DFT results

| crystal | system | method | remark | log10 of the rate in s⁻¹ at which a free site reacts over the barrier with the gas at 1 Torr, 150 °C | log10 of the rate in s⁻¹ at which a free site reacts over the barrier with the gas at 1 Torr, 250 °C | log10 of the rate in s⁻¹ at which a free site reacts over the barrier with the gas at 1 Torr, 350 °C | log10 of the kinetic constant in s⁻¹ for the adsorbed molecule passing over the barrier at 150 °C | log10 of the kinetic constant in s⁻¹ for the adsorbed molecule passing over the barrier at 250 °C | log10 of the kinetic constant in s⁻¹ for the adsorbed molecule passing over the barrier at 350 °C |
|---|---|---|---|---|---|---|---|---|---|
| α-cristobalite SiO2(101) with 4.9 F per nm² | ligand transfer F* + HfCl4 → Cl* + HfFCl3, which hands Cl to a top Si atom (originally bonded to 3 O and 1 F), 1.63 nm² cell | transition-state theory on ωB97M-V//r2SCAN+rVV10 | r2SCAN+rVV10 missed its lab check on barriers; a higher saddle may lie on the way | -6.7 | -5.4 | -4.5 | 0.2 | 2.4 | 3.8 |